Simulation summary

KSrRhF6 in P312, +0.5% biaxial strain in the (11-20) plane
functional: RS-DDH
computed lowest direct band-gap energy E_dir: 7.381 eV

CrFe4Pt in F-43m, no. 216
functional: rVV10
remark: doubtful
formation enthalpy: -0.03 eV atom⁻¹

LuCoSi in P4/nmm, no. 129
functional: HISS
average volume per atom: 16.3 Å3/atom

Zr3RhAl3Ge2 in P-62m, no. 189
functional: mBEEF
average volume per atom: 17.0 Å3/atom

K2ThSnS4 in P2/m, no. 10
functional: PET-MAD-S 1.6+D3(BJ) (machine-learned potential)
Voigt–Reuss–Hill shear modulus: 26.96 GPa
Young's modulus (Voigt–Reuss–Hill average): 65.97 GPa
highest zone-center phonon frequency of the computed cell: 300.1 cm-1
νH: 0.223
vL (polycrystal): 4.237 km s⁻¹
speed of sound (shear waves, polycrystal): 2.529 km s⁻¹

CaZn3Te4 in P-4m2, no. 115
functional: r²SCAN
ρ_calc: 4.849 g/cm^3
mean nearest-neighbor separation: 2.711 angstrom
lattice parameter along the a axis: 4.421 angstrom
c: 13.09 angstrom
mean Ca-site bond distance (CN = 4): 3.025 angstrom

Sc3Ni2Ga in P4/mmm
functional: HISS
average volume per atom: 16.7 Å3/atom

VClBr3 in Pmn21, no. 31
functional: DFT-LDA
average volume per atom: 28.7 Å3/atom